DFT results

r2SCAN meta-GGA predicts that a (01-12)-oriented surface of trigonal Co5 Si1 (P-3m1) has a WF of 4.86 eV.
r2SCAN meta-GGA gives a (21-30)-oriented surface of trigonal Re1 Ti2 (P-3m1) a WF of 4.04 eV.
r²SCAN+rVV10 predicts that a (112)-oriented surface of tetragonal As6 Ge1 Os1 Re2 (I4/mmm) has a WF of 4.95 eV.
r2SCAN meta-GGA predicts that the (100) surface of Nb3GaSi5 (C2) has a WF of 4.05 eV.
r2SCAN meta-GGA predicts that a (10-10)-oriented surface of hexagonal C2 V1 W1 (P63/mmc) has a WF of 4.46 eV.
r2SCAN meta-GGA predicts that the (0001) surface of Zr3Sn2C2 (R-3m) has a WF of 5.16 eV.
r²SCAN+rVV10 predicts that a (10-14)-oriented surface of alpha-Hg has a WF of 4.46 eV. In the lab, Hg (solid, R-3m) shows a work function of 4.49 eV (83 to 234 K, photoelectric threshold).
r2SCAN meta-GGA predicts that the (100) surface of NdNiO3 (Pnma) has a WF of 5.77 eV.
r2SCAN meta-GGA predicts that a (001)-oriented surface of monoclinic C8 Cu1 Hf10 S4 (P2/m) has a WF of 4.73 eV.
r2SCAN meta-GGA predicts that the (103) surface of Hf2OsTl (P4/mmm) has a WF of 4.03 eV.
r2SCAN meta-GGA predicts that a (11-1)-oriented surface of monoclinic In1 Pt1 (C2/m) has a WF of 4.34 eV.
r²SCAN+rVV10 predicts that a (11-2)-oriented surface of monoclinic C2 Sb1 Y2 (C2/m) has a WF of 3.64 eV.